First-principles data

Compound & Space group & Case & Functional & Remark & Magnetic moment per atom [Bohr magnetons per atom] & experiment \\
\hline
CdCoSe2 & R3m & - & DFT-r2SCAN & - & 0.74 & - \\
Ni3SO6 & R3 & +1.5% equibiaxial strain in (0001) & DFT-PBE & not the ground state & 0.60 & - \\
PrMn2Ge2C & P4/mmm & - & DFT-PBE & - & 0.65 & - \\
Sr2RhO4 & I4/mmm & - & DFT (LDA) & - & 0.00 & - \\
Mn3WSb4 & P2/m & - & DFT-PBEsol & - & 0.97 & - \\
MgCoGeO4 & Imma & - & DFT-r2SCAN & - & 0.00 & - \\
FeNiB2 & Amm2 & +2.4% biaxial strain in the (001) plane & DFT-PBE & - & 0.30 & - \\
FeB2N3 & R32 & alternating spin-up and spin-down (10-10) planes & DFT-r2SCAN & - & 0.00 & - \\
CsRbMnH6 & F-43m & - & SCAN & - & 0.33 & - \\
SrCaFeBiO6 & F-43m & cell parameters taken from SrCaFeNbO6 & DFT-PBEsol & - & 0.24 & - \\
Fe2Co3Ni3 & Pmmm & - & DFT-r2SCAN & - & 1.66 & - \\
ScMnBC & P4mm & - & rVV10 & - & 0.28 & - \\
Nd2FeScO6 & P4/mmm & on the lattice of La2FeScO6 & DFT-PBEsol & - & 0.94 & - \\
VCl2 (vanadous chloride) & C2/m & shear strain of +1.5% between the [010] and [001] directions & DFT (LDA) & - & 0.00 & - \\
CrVBi2 & P-3m1 & -0.8% equibiaxial strain in (0001) & DFT-PBEsol & - & 1.19 & - \\
La2FeAlO6 & R-3 & - & r2SCAN+rVV10 & - & 0.25 & - \\
TiNb2MoCo8 & P-4m2 & -1% equibiaxial strain in (100) & DFT-PBE & - & 0.30 & - \\
L12 Fe3Pd & - & alternating spin-up and spin-down (111) planes & DFT-PBE & - & 0.00 & - \\
face-centered cubic nickel & - & - & DFT-PBE & - & 0.64 & saturation moment per atom = 0.6 μB (bulk value) \\
LaMnGa2 & P4/mmm & +1.2% equibiaxial strain in (001) & DFT-r2SCAN & - & 0.89 & - \\
VSnS3Se & P3m1 & - & PBE+D3(BJ) & - & 0.18 & - \\
NdNiO3 & Pm-3m & at 3 GPa & DFT-PBEsol & - & 0.55 & - \\
HgMnTe2 & P-4m2 & - & DFT-r2SCAN & not the ground state & 1.25 & - \\
CsVI3 & P63/mmc & spins alternating (10-10) planes & DFT-PBEsol & - & 0.00 & - \\